Simulation summary

Crystal	Case	Method	Remark	Wave number (harmonic) [cm^-1]
2×1-reconstructed (100) face of silicon with one hydrogen atom chemisorbed on every dimer atom	band of the bend of CH bonded to two C (the 7th highest in wavenumber of 7 such; one mode per cell) at the reacting site after the step Si-H* + CoCp2 → Si-C5H5* + CoH(C5H5), in-plane cell area of 1.2 nm²	rev-vdW-DF2	the product may have lower forms	691